ωB97M-V/SMD//B3LYP-D4 with no outer waters run on aqueous [Ru(CH2N5)2(H2O)4] complex, octahedral, singlet, ligand bound by 2 ring N; ligand, in any protonation state: 5-aminotetrazolate finished: E_HOMO = -7.633 eV, energy of the lowest unoccupied molecular orbital (which may be diffuse) = 0.684 eV, ΔG_solv (implicit solvent) = -180.6 kJ/mol, electric dipole moment = 14.85 D